Simulation summary

Compound, Case, Theory, Remark, Result
SiHCl3(a) → SiCl3(a) + H(a) on the Cu(111) facet, -, rev-vdW-DF2, -, "length of the breaking Si-H bond in the transition state 1.63 angstrom; rigid-slab imaginary frequency at the first-order saddle point, given as a positive number 130 cm^-1; net Bader charge on the adsorbate in the activated complex -0.13 e; zero-point energy contribution to the forward activation barrier -0.07 eV"
elementary step SiH2Cl2* → SiHCl2* + H* on δ-phase Ni2Si(100) in the b < a < c axis setting (Ni termination) with Si pre-adsorbed at 13.4 per nm², surface cell area 1.05 nm², rev-vdW-DF2, the surface itself rearranges, "length of the breaking Si-H bond in the transition state 1.72 angstrom; rigid-slab imaginary frequency at the first-order saddle point, given as a positive number 140 cm^-1; net Bader charge on the adsorbate in the activated complex -0.38 e; zero-point energy contribution to the forward activation barrier -0.08 eV"
formation of SiH3SiH2SiH2* and HF* from Si3H8* and F* on the silicon-terminated HfSi(210) surface (indexed with b < c < a), -, rev-vdW-DF2, "the barrier may be too low, as DFT didn't follow the whole path", "length of the breaking Si-H bond in the transition state 2.23 angstrom; d(H–F) at the transition state for the incipient bond 1.18 angstrom; rigid-slab imaginary frequency at the first-order saddle point, given as a positive number 1025 cm^-1; net Bader charge on the adsorbate in the activated complex -1.36 e; zero-point energy contribution to the forward activation barrier -0.11 eV"
the reaction SiH2I2* → SiHI2* + H* on Si-terminated C54-TiSi2(111) precovered with 8.8 Si per nm², 1.36 nm² cell, rev-vdW-DF2, -, "length of the breaking Si-H bond in the transition state 1.72 angstrom; rigid-slab imaginary frequency at the first-order saddle point, given as a positive number 425 cm^-1; net Bader charge on the adsorbate in the activated complex -0.36 e; zero-point energy contribution to the forward activation barrier -0.11 eV"
Si3H8* + I* → SiH3SiH2SiH2* + HI* at the Si-terminated (10-12) facet of TaSi2 with 6.5 I per nm² already preadsorbed, surface cell area 1.53 nm², rev-vdW-DF2, "the barrier may be too high, as the path starts above the reactants' lowest state; the surface itself rearranges; the layer rearranges into a higher form than its reference, and a lower one may exist; the search may have missed a lower arrangement of the layer; a lower path, on which other bonds change too, may exist", "length of the breaking Si-H bond in the transition state 1.95 angstrom; d(H–I) at the transition state for the incipient bond 1.81 angstrom; rigid-slab imaginary frequency at the first-order saddle point, given as a positive number 479 cm^-1; net Bader charge on the adsorbate in the activated complex -0.30 e; zero-point energy contribution to the forward activation barrier -0.15 eV"
the reaction SiHCl* → SiCl* + H* on Rh(100), -, rev-vdW-DF2, the saddle is mainly another motion than the bond's breaking, "length of the breaking Si-H bond in the transition state 1.50 angstrom; rigid-slab imaginary frequency at the first-order saddle point, given as a positive number 33 cm^-1; net Bader charge on the adsorbate in the activated complex 0.47 e; zero-point energy contribution to the forward activation barrier 0.00 eV"
reaction SiH3Cl* → SiH2Cl* + H* on Si-terminated tetragonal MoSi2(112) precovered with 4.0 PF3 per nm², surface cell area 1.24 nm², rev-vdW-DF2, the layer has a lower arrangement that the search missed; the search may have missed a lower arrangement of the layer, "length of the breaking Si-H bond in the transition state 1.58 angstrom; rigid-slab imaginary frequency at the first-order saddle point, given as a positive number 42 cm^-1; net Bader charge on the adsorbate in the activated complex -0.15 e; zero-point energy contribution to the forward activation barrier -0.04 eV"
SiH4* → SiH3* + H* step on Si-terminated NbSi2(10-12) at a N(CH3)2 precoverage of 3.9 nm⁻², surface cell area 1.53 nm², rev-vdW-DF2, "the layer rearranges into a higher form than its reference, and a lower one may exist", "length of the breaking Si-H bond in the transition state 1.98 angstrom; rigid-slab imaginary frequency at the first-order saddle point, given as a positive number 225 cm^-1; net Bader charge on the adsorbate in the activated complex -0.64 e; zero-point energy contribution to the forward activation barrier -0.03 eV"
the reaction Si2H6* + Cl* → SiH3SiH2* + HCl* on Si/Ti-terminated Ti5Si3(0001), -, rev-vdW-DF2, the program warned about an electronic state; a much lower path may exist, "length of the breaking Si-H bond in the transition state 1.97 angstrom; d(H–Cl) at the transition state for the incipient bond 1.43 angstrom; rigid-slab imaginary frequency at the first-order saddle point, given as a positive number 555 cm^-1; net Bader charge on the adsorbate in the activated complex -0.97 e; zero-point energy contribution to the forward activation barrier -0.07 eV"
"SiHCl3* → SiCl3* + H* on N-precovered, Si-terminated Mo3Si(110) (11.8 N/nm²)", surface cell area 1.35 nm², rev-vdW-DF2, the layer has a lower arrangement that the search missed; the surface itself rearranges; counts from the reactant's rearranged layer; may include a further rebuilding of the surface, "length of the breaking Si-H bond in the transition state 1.57 angstrom; rigid-slab imaginary frequency at the first-order saddle point, given as a positive number 220 cm^-1; net Bader charge on the adsorbate in the activated complex -0.20 e; zero-point energy contribution to the forward activation barrier -0.07 eV"
SiH2I2* dissociation to SiHI2* and H* on the Co/Si-terminated CoSi(100) surface at a preadsorbed CH2CHCH2 coverage of 3.4 nm⁻², surface cell area 1.17 nm², rev-vdW-DF2, "the layer rearranges into a higher form than its reference, and a lower one may exist", "length of the breaking Si-H bond in the transition state 2.17 angstrom; rigid-slab imaginary frequency at the first-order saddle point, given as a positive number 379 cm^-1; net Bader charge on the adsorbate in the activated complex -0.22 e; zero-point energy contribution to the forward activation barrier -0.04 eV"